Simulation summary

| Formula | Space group | System | Functional | Result | observed |
|---|---|---|---|---|---|
| Al$_3$O$_3$N | No. 166 | hole-type charge carriers | HSE06+SOC | Seebeck coefficient at 300 K (doping 1e+18 per cm³) 698 μV/K; Seebeck coefficient at 300 K (doping 1e+19 per cm³) 501 μV/K; Seebeck coefficient at 300 K (doping 1e+20 per cm³) 307 μV/K; Seebeck coefficient at 300 K (doping 1e+21 per cm³) 138 μV/K | - |
| AuY$_3$O$_6$ | No. 2 | - | r²SCAN | electron Frohlich coupling 3.77; electron polaron binding 233 meV; electron polaron mass 6.4 m_e; mean longitudinal polar phonon 59 meV | - |
| RbVBP$_2$O$_9$H | No. 14 | - | HSE | electronic permittivity 2.61; refractive index 1.62; birefringence 0.050; reflectance below the gap 0.055; electronic polarisability 15.6 Å³ per formula unit | - |
| LaBN$_2$ | No. 2 | electrons in the conduction band | HSE06+SOC | Seebeck coefficient at 600 K (doping 1e+18 per cm³) -667 μV/K; Seebeck coefficient at 600 K (doping 1e+19 per cm³) -469 μV/K; Seebeck coefficient at 600 K (doping 1e+20 per cm³) -274 μV/K; Seebeck coefficient at 600 K (doping 1e+21 per cm³) -97 μV/K | - |
| CaAl2C2 | P-3m1 | electrons | HSE06+SOC | highest power factor over relaxation time (300 K) 15 ×10¹⁰ W/(m K² s); highest power factor over relaxation time (600 K) 39 ×10¹⁰ W/(m K² s); highest power factor over relaxation time (900 K) 67 ×10¹⁰ W/(m K² s) | - |
| tetragonal lithium iodate | - | - | r²SCAN | highest phonon frequency 850 cm-1; highest longitudinal phonon frequency at gamma 848 cm-1; mean phonon frequency 364 cm-1; Debye temperature of the mean phonon frequency 698 K; widest phonon gap 208 cm-1; zero point energy 67.7 meV/atom | LiIO3 (hexagonal, P63): Debye temperature 311.2 K (298 K, from elastic constants, Hill average of measured adiabatic single-crystal elastic constants) |
| ScRa$_2$O$_3$F | No. 107 | - | r²SCAN | rms displacement at 298 K (F, c) 0.104 Å; rms displacement at 298 K (F, perpendicular to c) 0.130 Å | - |
| La6BiO12 | R-3 | - | r²SCAN | magnetisation 0.037 T; spin polarisation at Fermi level -99 % | - |